When monoclinic BaSrF2ClI (space group Pm) is calculated with DFT (PBEsol), the a is 7.999 angstrom, the length of lattice vector b is 4.269 angstrom, the c-axis length is 8.562 angstrom, the volumetric mass density is 4.831 g/cm^3, the mean nearest-neighbour (NN) spacing is 2.753 angstrom and the lattice angle β of the conventional cell is 90.05 °.
In the lab, La2O3 (P-3m1) shows a = 3.937, c = 6.13 Å (hexagonal) and a density of 6.51 g/cm³ (approximate). When A-La2O3 is calculated with DFT (PBE), the a is 3.940 angstrom, the c-axis length is 6.188 angstrom, the volumetric mass density is 6.502 g/cm^3, the mean nearest-neighbour (NN) spacing is 2.444 angstrom and the separation of the closest pair of atoms is 2.370 angstrom.
In experiments on Na2S (Fm-3m), the density is 1.856 g/cm³ (293 K). We ran DFT (PBEsol) on anticotunnite Na2S and found that its a is 7.060 angstrom, its length of lattice vector b is 4.270 angstrom, its c-axis length is 8.324 angstrom, its volumetric mass density is 2.065 g/cm^3, its mean nearest-neighbour (NN) spacing is 2.768 angstrom and its separation of the closest pair of atoms is 2.721 angstrom.
We ran DFT (PBEsol) on GeSi13 (space group R3m) and found that its a is 3.854 angstrom and its c-axis length is 66.06 angstrom.